Computed values

Crystal & Symmetry & Functional & Mean Bader effective charge Q$_{B}$ of K [e] & Mean Bader effective charge Q$_{B}$ of Na [e] & Mean Bader effective charge Q$_{B}$ of Nb [e] & Mean Bader effective charge Q$_{B}$ of P [e] & Mean Bader effective charge Q$_{B}$ of O [e] \\
\hline
K3Na3Nb8O15(PO4)5 & R32 & r²SCAN & 0.89 & 0.91 & 2.89 & 3.89 & -1.37 \\